Simulation summary

Within DFT-r2SCAN, orthorhombic AcInPtSn2 in #44 is found to have a volume of 26.3 Å³ per atom.

Within PBEsol, Ge: the Ge(001) surface with 3 P and 3 H added, structure c9de33 is found to have an energy from the start of -0.14 eV.

alpha-quartz germanium oxide in #152 was studied in r2SCAN+rVV10, where its formation energy equals -1.80 eV per atom. As measured, GeO2 (P3121) has a formation enthalpy of -551 kJ/mol (hexagonal, 298 K).

Within r2SCAN+rVV10, MgGa2Se4 in I-4 is found to have a density of 4.54 g/cm³, an energy above competing phases of -8 meV/atom and a cohesive energy of 3.59 eV/atom.

Within DFT-r2SCAN, monoclinic BLi5O8Si2 in #7 is found to have a volume of 8.9 Å³ per atom.

rocksalt rubidium chloride was studied in r2SCAN+rVV10, where its density equals 2.86 g/cm³, its energy above competing phases equals -352 meV/atom and its cohesive energy equals 3.35 eV/atom. Experiment gives it a density of 2.797 g/cm³ (cubic, single crystal, 300 K) and a cohesive energy of 3.17 eV per atom (NaCl structure).

Within r2SCAN+rVV10, CsSrH3 in Pm-3m is found to have a net magnetic moment of 0.00 μB per atom.

Within DFT-PBE, tetragonal BaSiZn(001) in #129 is found to have a surface energy of 0.19 J/m².

rhombohedral AuIO2Sr2 in #166 was studied in DFT-r2SCAN, where its theoretical least direct gap equals 2.83 eV.

rhombohedral Eu2IP in #166 was studied in r2SCAN+rVV10 (remark: the magnetic order is undecided), where its net magnetic moment equals 3.50 μB per atom.

rhombohedral lithium indate (LiInO2) in #166 was studied in DFT-r2SCAN, where its net magnetic moment equals 0.00 μB per atom.

Within DFT-r2SCAN, trigonal Ba5O15Sb2Ta2 in #164 is found to have a net magnetic moment of 0.00 μB per atom.